At the LAK on r2SCAN geometries level, an O atom (bonded to 1 In and 2 Ga; 2.98 Å from the defect) at an O vacancy holding one H (charge -1; as H on metal; the missing O was bonded to 1 In, 1 Ga and 2 Zn; nearest metals Ga at 1.2 Å, Ga at 1.7 Å, Ga at 2.8 Å, Zn at 3.0 Å and In at 3.3 Å) in melt-quenched amorphous InGaZnO4 (quench rate 3 K/ps) (remark: such values missed their lab check; a learned potential made the glass; it may ionize in a larger cell; metals trap two of the electrons, and in HSE06 such forms are almost never as stable as charge +1) shows an oxygen-17 quadrupolar coupling C_Q of 3.76 MHz.